Within HSE, Ir on the Ge site (IrGe) in Ge₂As₂Te₅ (space group P-3m1) (sublattice concentration 1/8) is found to have a calculated widest gap near the Fermi level of 0.393 eV.